DFT results

Nb<sub>2</sub>Se<sub>9</sub> (P-1, no. 2) by HSE06 with spin-orbit coupling where it matters, over all directions → m<sub>e</sub>* 1.26 mₑ
MgCu<sub>4</sub>P<sub>2</sub> (P4<sub>2</sub>/mnm, no. 136), wavelength: 633, thickness: 10 by r2SCAN meta-GGA → yellowness (b*) -5, C* (CIE L*C*h) 7, solar absorptance α<sub>s</sub> (flat surface) 54 %, visible light transmittance of a film 10 nm thick 22 %, hyperbolic window width ΔE 0.00 eV, polarization-dependent reflectance difference (633 nm) 9 points
MgGa2N2 (P3m1) by r2SCAN meta-GGA → incompressibility 133 GPa
V<sub>3</sub>C<sub>8</sub>O<sub>6</sub> (P-31m, no. 162) by r2SCAN meta-GGA → mean atomic volume 10.3 Å³ per atom
VTc3 (Fm-3m) by r2SCAN meta-GGA → formation energy -0.09 eV atom⁻¹
PbTi2GeW2O12 (Pc) by r2SCAN meta-GGA → mean atomic volume 12.1 Å³ per atom
Ti<sub>4</sub>O<sub>7</sub> (P1, no. 1), gap: own, wavelength: 589, thickness: 30 by r2SCAN+U → computed energy of the absorption threshold above the fundamental gap 0.06 eV, computed Kane energy parameter of the lowest vertical band-to-band transition 0.03 eV, n(589 nm) 1.99, double refraction for 589 nm light 0.523
LiPdCrO4 (Imma) by r2SCAN+U → magnetic moment per atom 0.00 μB/atom
NaMgPb (P4/nmm, no. 129) by r2SCAN meta-GGA → minimum plasma energy over polarizations 1.60 eV, second-highest principal plasma energy divided by the highest 1, solar absorptance α<sub>s</sub> (flat surface) 46 %, visible light transmittance of a film 10 nm thick 36 %, Q<sub>LSP</sub> (−ε′/ε″) at 300 nm 1.05, reflectance (300 nm) 65 %
HgW<sub>2</sub>Te<sub>4</sub> (R-3m, no. 166) by r2SCAN+rVV10 → mean atomic volume 26.4 Å³ per atom
BiScTe3 (C2/c) by r2SCAN+D4 → mean atomic volume 34.1 Å³ per atom
Cd<sub>2</sub>AsI (P-4m2, no. 115) by HSE06 hybrid DFT → computed band gap E<sub>g</sub> 1.43 eV